When (cyclopentadienyl)tris(dimethylamido)hafnium adsorbed on a full inhibitor layer of CF3COOH (bound by CF3COOH + NH2* → C2O2F3* + NH3; 3.4 per nm²) on a-Si3N4 with 4.3 NH2/nm² and 4.3 NH/nm² (A = 1.16 nm² per cell) is calculated with r2SCAN+rVV10 (remark: one patch of a glass that a learned potential made; the slab has a lower form), the minimum Hf(molecule)–F(inhibitor) distance is 3.36 Å, the Δz of the precursor's Hf from the undisturbed layer's top heavy atom, positive above it is 0.8 Å and the net Bader charge of the adsorbed molecule is 0.07 e.
When random substitution of nitrogen by hydrogen in TaN (P-6m2, hexagonal) (24% of N sites, equivalent to 11.8 per 100 total lattice sites) is calculated with LDA on PBEsol geometries (remark: many defects may have changed form on relaxing; not fully relaxed), the DOS at EF is 0.28 states/(eV atom).
When an O atom (bonded to 1 In, 1 Ga and 2 Zn; 3.24 Å from the defect) at interstitial H (charge -1; as a hydroxyl; nearest metals Zn at 2.5 Å, Ga at 2.5 Å, In at 2.7 Å, Ga at 2.8 Å and Ga at 2.8 Å) in In-Ga-Zn oxide (amorphous, 2:2:1 metal atomic ratio) is calculated with HSE06 on r2SCAN geometries (remark: such values missed their lab check; a learned potential made the glass; metals trap two of the electrons, and in HSE06 such forms are almost never as stable as charge +1), the oxygen-17 quadrupolar coupling C_Q is -2.04 MHz.
When the gas-phase protolysis WOF4 + N2H4 → WO(NH2NH)F3 + HF is calculated with transition-state theory with Eckart tunneling on PBE0-D3(BJ)//ωB97X-D3(BJ) (remark: the same calculation in ωB97M-V missed its lab check on rates), the log10 of the high-pressure-limit rate constant (cm³ molecule⁻¹ s⁻¹) at 100 °C is -15.3, the log10 of the high-pressure-limit rate constant (cm³ molecule⁻¹ s⁻¹) at 200 °C is -15.2, the log10 of the high-pressure-limit rate constant (cm³ molecule⁻¹ s⁻¹) at 300 °C is -15.1 and the log10 of the high-pressure-limit rate constant (cm³ molecule⁻¹ s⁻¹) at 400 °C is -14.9.
We ran r2SCAN+rVV10 on wurtzite AlN with Sc on 50% of the cation sites ((0001) film at +1% biaxial strain, one quasi-random Al24Sc24N48 cell) and found that its effective coordination number of aluminum is 3.9, its mean Al bond length is 1.920 Å, its effective coordination number of scandium is 4.3, its mean Sc bond length is 2.113 Å, its effective coordination number of nitrogen is 3.9 and its mean N bond length is 1.996 Å.
We ran transition-state theory on r2SCAN+rVV10 on the reaction O-H* + RuCp2 → O-Ru(C5H5)* + CpH (RuCp2 = bis(cyclopentadienyl)ruthenium) at a full inhibitor layer of acetic acid (bound by AcOH + OH* → C2H3O2* + H2O; 0.7 per nm²) on SiOCH, modeled as methylated amorphous SiO2 with 2.8 Si-CH3 and 1.4 OH per nm² (1.45 nm² periodic slab, gas held at 10 Pa) (remark: not checked against measurements; one patch of a glass that a learned potential made; the slab may have a lower form; with estimated vibrations) and found that its log10(k_des/s⁻¹) of the gaseous product at 250 °C is 5.3 and its log10 of the reaction probability at 250 °C is -24.4.
When a substitutional Tc impurity at the Ga site in monoclinic Ga2O3 (energetically preferred configuration in each charge state) is calculated with HSE06 (remark: not checked against measurements), the ε(0/+1) − Ev is 3.54 eV, the pressure coefficient of the energy separation from the VBM up to the (+1/0) level is 7 meV/GPa and the ∂(E_CBM − ε(+1/0))/∂P is 39 meV/GPa.
We ran CCSD(T)//ωB97X-D3(BJ) on the appearance of Br⁺ from gaseous GeBr3 under electron impact (co-products: GeBr2 + 2 e⁻) (remark: not checked against measurements) and found that its thermodynamic energy threshold E_thr at 0 K is 13.09 eV.